First-principles data

r2SCAN predicts that Fe2LaSi2 in I4/mmm has a principal EFG component Vzz at the Si site of 3.47 ×10²¹ V/m² and a (Vxx − Vyy)/Vzz at the Si site of 0.18.

r2SCAN+rVV10 predicts that InSr2SbTe5 in Cmc2_1 has an E_hull of 17 meV per atom, an atomization energy per atom of 3.48 eV per atom, a theoretical density of 5.71 g/cc and a formation enthalpy with spin-orbit coupling of -1.040 eV per atom.

r2SCAN gives the 193Ir nuclear gamma resonance (NGR) spectrum of IrLiGe in P4/nmm an Ir isomer shift δ (vs. Ir metal) of -0.34 mm/s.

r2SCAN predicts that Al3PdNi2Zr3 in P-62m has an E_form of -0.7 eV per atom.

HSE06 gives Y4SnGeC in Cmcm a calculated SOC-corrected band gap of 0.00 eV.

r2SCAN predicts that Sn4Pd2Ce in Cmcm has a V/N of 23 Å3/atom.

r2SCAN gives LiGeTaO5 in C2/c an effective mass of electrons of 1.30 m_e.

r2SCAN gives Ti2BiLiO6 in R3 a mn* parallel to the (001) plane of 3.6 m_e and an electron effective mass along c of 2.4 m_e.

r2SCAN+U shifted to the HSE06 gap predicts that UAgNa2Cl8 in P2/m has a RI at 589 nm (along b) of 1.58, a principal refractive index at 589 nm (axis inclined 19° to c) of 1.82 and a refractive index at 589 nm in a direction 14° from the a axis of 1.83.

r2SCAN+U gives NpInK2Br6 in P2_1/c an absolute value of the nuclear quadrupole coupling constant of indium of 20.9 MHz and a highest nuclear quadrupole resonance frequency of indium of 3.36 MHz.

r2SCAN gives PdNiMg2 in P4/mmm an imaginary part of the interband dielectric function at 0.5 eV of 54, an imaginary part of the interband dielectric function at 0.75 eV of 31, an imaginary part of the interband dielectric function at 1 eV of 21, an imaginary part of the interband dielectric function at 1.25 eV of 16, an imaginary part of the interband dielectric function at 1.5 eV of 13 and an imaginary part of the interband dielectric function at 2 eV of 11.

r2SCAN+rVV10 gives C16H17N3O4 in P-1 an effective mass of electrons of 8.40 m_e.

HSE06 gives Y8Te4Se3S in R-3m a calculated band-gap energy of 0.0 eV.

r2SCAN predicts that YbEuH2Br2 in P4mm has a mean net atomic charge of Eu from Bader analysis of 1.46 e, a mean net atomic charge of Yb from Bader analysis of 1.52 e, a mean net atomic charge of H from Bader analysis of -0.71 e and a mean net atomic charge of Br from Bader analysis of -0.78 e.

r2SCAN shifted to the HSE06 gap predicts that CsH2AsO3S in Cm has a long-wavelength refractive index of 1.71, an electronic contribution to the dielectric constant of 2.92, a RI at 589 nm of 1.73, a long-wavelength Δn of 0.147, a birefringence Δn at 589 nm of 0.161 and an Abbe's number of 39.

r2SCAN+rVV10 shifted to the HSE06 gap gives Ca4AsNTe in Cmcm an index of refraction along a at a wavelength of 589 nm of 2.94, a RI at 589 nm (along b) of 2.83 and a refractive index for 589 nm light polarised parallel to the c-axis of 2.93.